Calculated properties

r2SCAN+U predicts that PbCrSbO$_6$ (P$\bar{3}$1c) has a size of the O NMR quadrupolar coupling C$_Q$ of 6.83 MHz and a highest zero-field quadrupole resonance frequency of the O nuclei of 1.89 MHz.

r2SCAN meta-GGA predicts that LuOsB$_2$ (Pnma) (remark: metallic, and in good metals electrons carry most of the heat) has a K/G of 1.62, a longitudinal wave velocity of 5.58 km s⁻¹, a speed of sound (transverse waves) of 3.25 km s⁻¹, a mean acoustic wave velocity of 3.60 km s⁻¹, a θ$_{Debye}$ of 470 K and an amorphous limit of the lattice thermal conductivity of 1.3 W/(m·K).

r2SCAN+rVV10 gives BaSn2O2(OH)2 (P21/m) a m*$_e$ (∥ layers) of 0.73 m_0, an electron DOS mass m$_{de}$ of 1.3 m_0, an effective density of states at the conduction band edge at 300 K of 3.8e+19 per cm³, a ΔE to next CB of 0.00 eV, an effective hole mass of 1.9 m_0 and a m$_h$* (∥ layers) of 1.4 m_0.

r2SCAN+U gives BaCaCoO$_4$ (P2$_1$/m) a bandgap pressure coefficient α$_P$ of -14.9 meV/GPa, a computed ∂E$_g$/∂(ln V) of 0.83 eV, a computed logarithmic volume derivative of the minimum direct bandgap of 0.72 eV, a volume scaling exponent of the magnetic moment of 0.05 and a B of 55.5 GPa.

r2SCAN meta-GGA gives MnAl (I4$_1$/amd) a lightness (L*) of 77, a CIE 1976 a* coordinate of 2, a CIE b* of 3 and a CIELAB chroma C* of 4.

r2SCAN meta-GGA predicts that BaAg$_3$Sn (Imma) has an average Ba Bader charge of 1.33 e, an average Ag Bader charge of -0.36 e and an average Sn Bader charge of -0.27 e.

r2SCAN+rVV10 gives AgOsCl$_2$F$_6$ (Cmmm) an average Ag Bader charge of 0.87 e, an average Os Bader charge of 2.75 e, an average Cl Bader charge of 0.03 e and an average F Bader charge of -0.61 e.

r2SCAN meta-GGA gives ordered Ga$_{0.5}$Al$_{0.5}$F$_3$ (R$\bar{3}$) a K$_0$ of 44 GPa.

r2SCAN+rVV10 gives C$_{17}$H$_{13}$FO$_2$ (P$\bar{1}$) a number of electrons in occupied 2p states per F atom of 5.3 and a fluorine 2p band centre (filled states only, valence band top at zero) of -6.58 eV.

r2SCAN meta-GGA gives ordered CuSe$_{0.5}$S$_{0.5}$ (I$\bar{4}$2d) an average volume per atom of 19 A^3/atom.

r2SCAN meta-GGA gives Sc$_2$MoGe$_2$ (P4/mbm) a Sc 3d contribution to N(E$_F$) in states per eV per Sc atom of 0.39, a Mo 4d contribution to N(E$_F$) in states per eV per Mo atom of 0.75, a Ge 4s contribution to N(E$_F$) in states per eV per Ge atom of 0.002 and a Ge 4p contribution to N(E$_F$) in states per eV per Ge atom of 0.052.

HSE06 hybrid DFT gives MgHg$_2$Se$_2$S (Cmc2$_1$) a computed smallest direct gap of 1.28 eV, a computed SOC-corrected band gap of 1.21 eV and a computed smallest direct gap including spin–orbit coupling (SOC) of 1.21 eV.

In experiments on Tl2S (R3), the density is 8.39 g/cm³ (carlinite). In experiments on Tl2S (R-3), the cohesive energy is 2.52 eV per atom (heats of formation) and the formation enthalpy is -97.1 kJ/mol (298 K). r2SCAN+rVV10 predicts that carlinite (Tl$_2$S) has an energy above the convex hull of 0.0 meV atom⁻¹, an E$_{coh}$ of 3.01 eV per atom, a crystal density of 8.46 g/cm3 and a formation energy with SOC of -0.349 eV per atom.

r2SCAN meta-GGA gives orthorhombic Sc₂CuB₆ (Pbam) a closest B–B contact distance of 1.70 Å, a closest Cu–B contact distance of 2.25 Å and a closest Sc–B contact distance of 2.46 Å.

r2SCAN+rVV10 gives TlBi$_3$O$_4$Cl$_2$ (Amm2) an electron DOS mass m$_{de}$ of 0.38 m_0, an effective density of states at the conduction band edge at 300 K of 5.9e+18 per cm³, a ΔE to next CB of 0.96 eV, an effective hole mass of 2.2 m_0, an effective hole mass for density of states calculations of 4.5 m_0 and an effective density of states for holes at T = 300 K of 2.4e+20 per cm³.

r2SCAN meta-GGA predicts that CaOBr$_2$ (Cm) has an average electron effective mass of 0.67 m_0.